* amorphous InGaZnO4 surface model (OH coverage = 6.9 nm⁻²), band of the bend of OH bonded to Ga (mixed with the bend of OH bonded to Ga and Hf; the lower in wavenumber of 2 such; one mode per cell) at the reacting site after the step O-HfCl3* + H2O → O-HfCl2(OH)* + HCl (earlier: HfCl4 binds at O-H and loses Cl as HCl), supercell cross-section 1.2 nm²: GGA-PBEsol (remark: not checked against measurements; one small patch, and a learned potential made the glass; other bonds also changed, which the equation doesn't show; the product may have lower forms) IR intensity per cell with the field normal to the surface 2.4 km/mol